Computed values

[DFT-r2SCAN] In4GaAl2As7 [Cm]: unit-cell edge length a = 13.86 Å, b-axis lattice constant = 4.182 Å, c = 12.57 Å
[DFT-r2SCAN] NaBa3Nb2O9 [P-3m1]: unit-cell edge length a = 5.893 Å, c = 7.304 Å
[DFT-r2SCAN] V2Mo13 [P-1]: unit-cell edge length a = 5.184 Å, b-axis lattice constant = 6.987 Å, c = 7.001 Å, D_calc = 9.761 g/cm³, ⟨dNN⟩ = 2.693 Å, smallest interatomic separation = 2.681 Å
[DFT-r2SCAN] Sn6GeSi5 [Pm], Sb on the Sn site (SbSn) (site 3 of 6), 1 in 12: unit-cell edge length a = 7.380 Å, b-axis lattice constant = 4.273 Å, c = 10.44 Å, average nearest-neighbor distance at the 4-coordinate dopant site = 2.822 Å, relative variation of the volume per atom = 0.269 %
[DFT-r2SCAN] PtCu6 [I4/mmm]: unit-cell edge length a = 2.727 Å, c = 22.71 Å, D_calc = 11.34 g/cm³, ⟨dNN⟩ = 2.499 Å, smallest interatomic separation = 2.477 Å
[DFT-r2SCAN] Hf3Ti2Ge3 [P6_3/mcm], Pb on the Ge site (PbGe), 1 in 12: unit-cell edge length a = 7.849 Å, c = 5.363 Å, average nearest-neighbor distance at the 11-coordinate dopant site = 2.922 Å, relative variation of the volume per atom = 1.809 %
[DFT-r2SCAN] Pd5Ni [R32]: unit-cell edge length a = 4.695 Å, c = 13.63 Å
[DFT-r2SCAN] Ti8C5 [R-3m], Ta on the Ti site (TaTi) (3-fold site), 1 in 16: unit-cell edge length a = 6.128 Å, c = 14.86 Å, average nearest-neighbor distance at the 3-coordinate dopant site = 2.134 Å, relative variation of the volume per atom = 0.244 %
[r2SCAN+rVV10] α-technetium trichloride, Te on the Cl site (TeCl) (site 2 of 3), 1 in 18: unit-cell edge length a = 10.47 Å, c = 19.05 Å, average nearest-neighbor distance at the 2-coordinate dopant site = 2.723 Å, relative variation of the volume per atom = -0.889 %
[DFT-r2SCAN] Ba2LaNbO6 [C2/m], Pb on the Nb site (PbNb), 1 in 4: unit-cell edge length a = 10.59 Å, b-axis lattice constant = 6.120 Å, c = 6.200 Å, average nearest-neighbor distance at the 6-coordinate dopant site = 2.143 Å, relative variation of the volume per atom = 1.499 %
[DFT-r2SCAN] Y4Bi2AsTe [P2/m]: unit-cell edge length a = 7.536 Å, b-axis lattice constant = 4.346 Å, c = 7.555 Å, D_calc = 6.942 g/cm³, ⟨dNN⟩ = 3.026 Å, mean interatomic distance between yttrium and its 6 nearest neighbouring atoms = 3.081 Å
[DFT-HSE06] RbLi2AcSb2 [C2/m]: unit-cell edge length a = 8.353 Å, b-axis lattice constant = 4.826 Å, c = 9.539 Å, D_calc = 4.922 g/cm³, ⟨dNN⟩ = 3.061 Å, mean interatomic distance between antimony and its 3 nearest neighbouring atoms = 2.797 Å
[DFT-r2SCAN] Pt2Ni3Sn4 [P3m1]: unit-cell edge length a = 4.166 Å, c = 10.44 Å, D_calc = 11.02 g/cm³, ⟨dNN⟩ = 2.573 Å, smallest interatomic separation = 2.407 Å
[DFT-r2SCAN] Ru3RhAl8 [C2/m]: unit-cell edge length a = 9.901 Å, b-axis lattice constant = 8.412 Å, c = 4.432 Å, D_calc = 6.253 g/cm³, ⟨dNN⟩ = 2.580 Å, mean interatomic distance between rhodium and its 14 nearest neighbouring atoms = 2.794 Å
[DFT-r2SCAN] Zn4STe3 [P1]: unit-cell edge length a = 4.206 Å, b-axis lattice constant = 7.260 Å, c = 7.267 Å
[DFT-r2SCAN] copper germanium sulfide [Imm2], Sb on the S site (SbS) (next to 3 Cu and 1 Ge), 1 in 15: unit-cell edge length a = 3.776 Å, b-axis lattice constant = 11.24 Å, c = 5.322 Å, average nearest-neighbor distance at the 4-coordinate dopant site = 2.506 Å, relative variation of the volume per atom = 2.852 %
[DFT-r2SCAN] CaPdCd [Pnma]: unit-cell edge length a = 7.272 Å, b-axis lattice constant = 4.332 Å, c = 8.502 Å, D_calc = 6.422 g/cm³, ⟨dNN⟩ = 2.872 Å, smallest interatomic separation = 2.767 Å
[DFT-r2SCAN] dinickel germanide [P6_3/mmc]: unit-cell edge length a = 3.978 Å, c = 5.037 Å; vs lab value: a = 3.95, c = 5.04 Å (NiAs type, composition may deviate from nominal)
[DFT-r2SCAN] HgGa2S2Se2 [P1], In on the Hg site (InHg), 1 in 5: unit-cell edge length a = 5.748 Å, b-axis lattice constant = 5.787 Å, c = 6.579 Å, average nearest-neighbor distance at the 4-coordinate dopant site = 2.622 Å, relative variation of the volume per atom = 1.475 %
[DFT-r2SCAN] CaAuGa6 [P4/mmm], Li on the Au site (LiAu), 1 in 4: unit-cell edge length a = 4.460 Å, c = 7.802 Å, average nearest-neighbor distance at the 8-coordinate dopant site = 2.544 Å, relative variation of the volume per atom = -0.415 %
[r2SCAN+rVV10] Ge8S3Se5 [P1]: unit-cell edge length a = 4.507 Å, b-axis lattice constant = 7.459 Å, c = 11.43 Å
[r2SCAN+D3(BJ)] TaMoS3Te [Pm], N substituting for S (site 1 of 6), 1 in 12: unit-cell edge length a = 5.716 Å, b-axis lattice constant = 3.270 Å, c = 13.20 Å, average nearest-neighbor distance at the 3-coordinate dopant site = 1.997 Å, relative variation of the volume per atom = -1.121 %
[DFT-r2SCAN] YRh2NiB [P2/m], O substituting for B, 1 in 6: unit-cell edge length a = 3.963 Å, b-axis lattice constant = 4.198 Å, c = 4.201 Å, average nearest-neighbor distance at the 6-coordinate dopant site = 2.089 Å, relative variation of the volume per atom = 0.677 %
[DFT-r2SCAN] Nb2TiVO8 [Cmmm]: unit-cell edge length a = 6.581 Å, b-axis lattice constant = 6.679 Å, c = 6.063 Å, D_calc = 5.142 g/cm³, ⟨dNN⟩ = 1.984 Å, smallest interatomic separation = 1.962 Å
[DFT-PBEsol] Sc2FeC2 [C2/m]: unit-cell edge length a = 10.14 Å, b-axis lattice constant = 4.606 Å, c = 6.203 Å
[DFT-r2SCAN] Sc2Ni4GaGe3 [P-4m2], Zn on the Ga site (ZnGa), 1 in 4: unit-cell edge length a = 3.862 Å, c = 9.860 Å, average nearest-neighbor distance at the 4-coordinate dopant site = 2.378 Å, relative variation of the volume per atom = -0.104 %
[DFT-r2SCAN] Ba2MgGa7 [P-4m2], La substituting for Ba, 25% La: unit-cell edge length a = 4.512 Å, c = 10.99 Å, average nearest-neighbor distance at the 16-coordinate dopant site = 3.475 Å, relative variation of the volume per atom = -2.509 %
[DFT-r2SCAN] SrCaMnSe3 [Cmcm] (remark: not the ground state): unit-cell edge length a = 4.199 Å, b-axis lattice constant = 13.79 Å, c = 11.14 Å
[DFT-PBEsol] AgIn, (100) film, about 13 Å thick (on the ordered crystal's own axes): unit-cell edge length a = 4.515 Å, b-axis lattice constant = 5.559 Å, ⟨dNN⟩ = 2.787 Å, distance between the outermost atomic planes = 10.97 Å
[DFT-r2SCAN] L12 VPt3, Mn on the Pt site (Mn_Pt), 1 in 24 (remark: doubtful: the run may have ended in a false, metastable or unconverged electronic or spin state): unit-cell edge length a = 3.901 Å, average nearest-neighbor distance at the 12-coordinate dopant site = 2.753 Å, relative variation of the volume per atom = 0.153 %
[DFT-PBEsol] Fe3Co2Ni7 [Pmmm]: unit-cell edge length a = 3.455 Å, b-axis lattice constant = 3.496 Å, c = 10.49 Å
[DFT-r2SCAN] GST124, 2D form: unit-cell edge length a = 4.243 Å, distance between the outermost atomic planes = 11.12 Å